At the DFT (r2SCAN) level, antifluorite K2ReBr6 (Fm-3m) (remark: not the ground state) shows a Hill shear modulus of 7.95 GPa, a polycrystalline Young's modulus (Hill) of 20.40 GPa, an elastic stiffness constant C11 of 23.21 GPa, an elastic stiffness constant C12 of 11.93 GPa, an elastic stiffness constant C44 of 10.01 GPa and a largest on-site spin moment of 2.296 μB.

At the PET-OMat-S (machine-learned potential) level, monoclinic intermetallic SrAu₂Sn₂ (#11) shows a Hill shear modulus of 11.50 GPa, a polycrystalline Young's modulus (Hill) of 32.39 GPa, a ν (Hill average) of 0.408, a longitudinal wave speed c_L in a polycrystal of 2.837 km/s, a polycrystalline transverse sound velocity of 1.120 km/s and an elastic-constant Debye temperature T_D of 127.5 K.

According to SevenNet-0 (machine-learned potential), LiCu4Zn4 (I4/mmm) has a Hill shear modulus of 14.62 GPa, a polycrystalline Young's modulus (Hill) of 41.37 GPa, an elastic stiffness constant C11 of 106.8 GPa, an elastic stiffness constant C12 of 64.96 GPa, an elastic stiffness constant C13 of 71.59 GPa and an elastic stiffness constant C33 of 94.84 GPa.

At the SevenNet-0 (machine-learned potential) level, tetragonal nickel hafnium germanide Ni₂HfGe₂ (#139) shows a Hill shear modulus of 25.74 GPa, a polycrystalline Young's modulus (Hill) of 73.31 GPa, an elastic stiffness constant C11 of 170.7 GPa, an elastic stiffness constant C12 of 145.4 GPa, an elastic stiffness constant C13 of 156.3 GPa and an elastic stiffness constant C33 of 215.0 GPa.

At the DFT (PBEsol) level, monoclinic AlNaS₃SeZn₂ (#8) shows a Hill shear modulus of 19.46 GPa, a polycrystalline Young's modulus (Hill) of 52.55 GPa, a highest zone-center phonon frequency of the computed cell of 435.8 1/cm, a ν (Hill average) of 0.350, a longitudinal wave speed c_L in a polycrystal of 4.965 km/s and a polycrystalline transverse sound velocity of 2.386 km/s.

At the DFT (PBEsol) level, rhombohedral Ga₂In₅PSb₆ (#160) shows a Hill shear modulus of 22.91 GPa, a polycrystalline Young's modulus (Hill) of 59.08 GPa, an elastic stiffness constant C11 of 80.00 GPa, an elastic stiffness constant C12 of 31.87 GPa and an elastic stiffness constant C13 of 26.97 GPa.

According to EAM (force field), monoclinic intermetallic Cu₅Pt₃Ni₆ (#8) has a Hill shear modulus of 60.78 GPa, a polycrystalline Young's modulus (Hill) of 162.7 GPa, a highest zone-center phonon frequency of the computed cell of 299.2 1/cm, a ν (Hill average) of 0.338, a longitudinal wave speed c_L in a polycrystal of 4.433 km/s and a polycrystalline transverse sound velocity of 2.193 km/s.

According to DFT (r2SCAN), Ni5Si (Cmmm) (remark: doubtful) has a Hill shear modulus of 100.0 GPa, a polycrystalline Young's modulus (Hill) of 261.9 GPa, a ν (Hill average) of 0.309, a longitudinal wave speed c_L in a polycrystal of 6.522 km/s, a polycrystalline transverse sound velocity of 3.426 km/s and an elastic-constant Debye temperature T_D of 521.8 K.

According to SevenNet-0 (machine-learned potential), orthorhombic Al₃Ge₂Mn₃Si (#42) has a Hill shear modulus of 46.52 GPa, a polycrystalline Young's modulus (Hill) of 126.3 GPa, a highest zone-center phonon frequency of the computed cell of 370.9 1/cm, an alloy formation enthalpy from the I4mm parent compounds MnAlSi and MnAlGe of 8.353 meV atom⁻¹, a ν (Hill average) of 0.357 and a longitudinal wave speed c_L in a polycrystal of 5.947 km/s.

According to PET-OMat-S (machine-learned potential), cubic vanadium chromium iridium silicide VCrIrSi (#216) has a Hill shear modulus of 90.22 GPa, a polycrystalline Young's modulus (Hill) of 241.5 GPa, an elastic stiffness constant C11 of 402.8 GPa, an elastic stiffness constant C12 of 172.8 GPa, an elastic stiffness constant C44 of 76.65 GPa and a ν (Hill average) of 0.339.

At the MACE-MPA-0 (machine-learned potential) level, rhombohedral platinum palladium selenide PtPd₄Se₈ (#166) shows a Hill shear modulus of 11.69 GPa, a polycrystalline Young's modulus (Hill) of 32.61 GPa, an elastic stiffness constant C11 of 79.75 GPa, an elastic stiffness constant C12 of 49.90 GPa, an elastic stiffness constant C13 of 39.15 GPa and an elastic stiffness constant C33 of 59.59 GPa.

At the MACE-MPA-0 (machine-learned potential) level, HgGa4As4S (R3m) shows a Hill shear modulus of 26.89 GPa, a polycrystalline Young's modulus (Hill) of 70.07 GPa, an elastic stiffness constant C11 of 100.3 GPa, an elastic stiffness constant C12 of 39.03 GPa, an elastic stiffness constant C13 of 35.00 GPa and an elastic stiffness constant C33 of 114.8 GPa.

At the PET-OMat-S (machine-learned potential) level, tetragonal intermetallic Ir₄Zn₅ (#139) shows a Hill shear modulus of 72.40 GPa, a polycrystalline Young's modulus (Hill) of 191.4 GPa, an elastic stiffness constant C11 of 313.6 GPa, an elastic stiffness constant C12 of 94.07 GPa, an elastic stiffness constant C13 of 131.3 GPa and an elastic stiffness constant C33 of 271.2 GPa.

According to PET-OMAD-S (machine-learned potential), monoclinic intermetallic Nb₆Mo (#12) has a Hill shear modulus of 34.41 GPa, a polycrystalline Young's modulus (Hill) of 96.35 GPa, a ν (Hill average) of 0.400, a longitudinal wave speed c_L in a polycrystal of 4.789 km/s, a polycrystalline transverse sound velocity of 1.953 km/s and an elastic-constant Debye temperature T_D of 255.1 K.

According to PET-OMat-S (machine-learned potential), orthorhombic zirconium nickel boride ZrNiB₄ (#65) has a Hill shear modulus of 149.7 GPa, a polycrystalline Young's modulus (Hill) of 370.1 GPa, a ν (Hill average) of 0.236, a longitudinal wave speed c_L in a polycrystal of 8.502 km/s, a polycrystalline transverse sound velocity of 4.998 km/s and an elastic-constant Debye temperature T_D of 795.3 K.

According to PET-OMat-S (machine-learned potential), monoclinic tantalum tungsten chromium nitride Ta₂W₃CrN₆ (#12) has a Hill shear modulus of 217.0 GPa, a polycrystalline Young's modulus (Hill) of 541.3 GPa, a highest zone-center phonon frequency of the computed cell of 621.7 1/cm, a ν (Hill average) of 0.247, a longitudinal wave speed c_L in a polycrystal of 6.709 km/s and a polycrystalline transverse sound velocity of 3.888 km/s.

At the PET-OMat-S (machine-learned potential) level, hexagonal zirconium copper gallium germanide Zr₆CuGaGe (#174) shows a Hill shear modulus of 43.63 GPa, a polycrystalline Young's modulus (Hill) of 115.0 GPa, a highest zone-center phonon frequency of the computed cell of 223.4 1/cm, an alloy formation enthalpy from the P6̄2m parent compounds Zr₆CuGa₂ and Zr₆CuGe₂ of -3.817 meV atom⁻¹, a ν (Hill average) of 0.318 and a longitudinal wave speed c_L in a polycrystal of 4.874 km/s.

According to MACE-MPA-0 (machine-learned potential), monoclinic C₃OSTi₆ (#5) has a Hill shear modulus of 107.3 GPa, a polycrystalline Young's modulus (Hill) of 265.5 GPa, a highest zone-center phonon frequency of the computed cell of 589.0 1/cm, an alloy formation enthalpy from the C2/m parent compounds Ti₆C₃O₂ and Ti₆C₃S₂ of 49.08 meV atom⁻¹, a ν (Hill average) of 0.237 and a longitudinal wave speed c_L in a polycrystal of 8.147 km/s.

According to MACE-MPA-0 (machine-learned potential), monoclinic Hg₈SSe₃Te₄ (#5) has a Hill shear modulus of 13.61 GPa, a polycrystalline Young's modulus (Hill) of 36.41 GPa, a highest zone-center phonon frequency of the computed cell of 205.7 1/cm, an alloy formation enthalpy from the I4̄2d parent compounds Hg₂SeTe and Hg₂STe of -0.221 meV atom⁻¹, a ν (Hill average) of 0.338 and a longitudinal wave speed c_L in a polycrystal of 2.743 km/s.

According to MACE-MPA-0 (machine-learned potential), hexagonal zirconium rhodium germanide ZrRh₆Ge₄ (#187) has a Hill shear modulus of 69.80 GPa, a polycrystalline Young's modulus (Hill) of 186.6 GPa, an elastic stiffness constant C11 of 288.4 GPa, an elastic stiffness constant C12 of 138.0 GPa, an elastic stiffness constant C13 of 160.6 GPa and an elastic stiffness constant C33 of 224.3 GPa.

According to PET-OMat-S (machine-learned potential), tetragonal GeP₂PbPt₁₀ (#139) has a Hill shear modulus of 31.12 GPa, a polycrystalline Young's modulus (Hill) of 88.28 GPa, a highest zone-center phonon frequency of the computed cell of 336.0 1/cm, a ν (Hill average) of 0.418, a longitudinal wave speed c_L in a polycrystal of 3.644 km/s and a polycrystalline transverse sound velocity of 1.364 km/s.

At the PET-OMat-S (machine-learned potential) level, rhombohedral C₂Hf₄N₅Ti₃ (#160) shows a Hill shear modulus of 157.7 GPa, a polycrystalline Young's modulus (Hill) of 388.3 GPa, an elastic stiffness constant C11 of 444.8 GPa, an elastic stiffness constant C12 of 126.2 GPa, an elastic stiffness constant C13 of 149.6 GPa and an elastic stiffness constant C33 of 426.1 GPa.

At the DFT (PBEsol) level, tetragonal Ga₂GeTe (#122) shows a Hill shear modulus of 30.21 GPa, a polycrystalline Young's modulus (Hill) of 75.81 GPa, an elastic stiffness constant C11 of 79.06 GPa, an elastic stiffness constant C12 of 38.28 GPa and an elastic stiffness constant C13 of 36.94 GPa.

According to DFT (PBEsol), orthorhombic gallium aluminum antimonide GaAlSb₂ (#29) has a Hill shear modulus of 29.66 GPa, a polycrystalline Young's modulus (Hill) of 74.82 GPa, a ν (Hill average) of 0.261, a Vickers hardness H_V from an empirical formula of 4.478 GPa, a longitudinal wave speed c_L in a polycrystal of 4.126 km/s and a polycrystalline transverse sound velocity of 2.345 km/s. When Al0.5Ga0.5Sb (alloy, F-43m) is measured, the Knoop hardness is 335 kgf/mm² (polycrystal).